Computed values

formula; symmetry; system; functional; result
MgZn₄SeTe₄; Imm2; -1.2% uniaxial deformation along [001]; r²SCAN; "softest optical mode frequency at q = 0 (negative if unstable) 39.14 cm⁻¹; ε∞ (isotropic average) 6.950; long-wavelength refractive index n∞ averaged over polarisation directions 2.636"
In₄GaAs₅; Imm2; -3% [100] uniaxial strain, lateral dimensions fixed; r²SCAN; softest optical mode frequency at q = 0 (negative if unstable) 45.60 cm⁻¹